Calculated properties

Calculations on a free-standing (101) film of 6 cation layers cut from tetragonal (P42/nmc) HfO2 (indexed on a 3.6 × 3.6 × 5.2 Å cell, bare, doped with 1 N for O and 1 F for O per 45 Å² cell, dopants in the middle layers) with one-shot HSE06 on r2SCAN+rVV10 orbitals and geometries (remark: not checked against measurements; the doped film is only metastable; the k-mesh can miss a band edge) yield a surface ionization potential on the side where the vacuum level lies higher of 7.87 eV, a depth of the valence band maximum below the lower of the two surface vacuum levels of 7.76 eV, an E_vac − E_CBM at the surface with the higher vacuum level of 1.97 eV, an electron affinity χ at the face with the lower vacuum level of 1.87 eV and a theoretical VBM–CBM gap (counting any surface states) of 5.90 eV.